crystal	space group	system	functional	remark	theoretical energy band gap [eV]	measured
K₄Zr₅O₁₂	P3̄m1	-	DFT-HSE06	-	4.74	-
La16MnO16Se3S8	Fmm2	-	DFT-HSE06	-	2.24	-
La₂Pt₃Si	Pmm2	-	DFT-r2SCAN	-	0.00	-
BiSb₇(PO₄)₈	Cm	-	G0W0 with spin-orbit coupling	-	5.69	-
Mg₃PON₃	Pmn2₁	-	DFT-HSE06	-	4.39	-
Ga₂SeO₆	P4₂/mnm	-	DFT-HSE06	-	2.42	-
β-TaON	P2₁/c	-	G0W0 with spin-orbit coupling	-	3.05	band gap = 2.5 eV (approximate value)
TbVO₄	I4₁/amd	-	DFT-HSE06	4f levels left out	4.49	-
CsSc₂Br₆	C2/m	-	DFT-HSE06	-	1.58	-
RbAg₃Ge₂	Pmmn	-	DFT-r2SCAN	-	0.00	-
RhB12S11O54	P1	-	DFT-HSE06	-	2.40	-
Mg₃₂Si₁₅P	Im3̄m	NM calculation	r2SCANh	-	0.00	-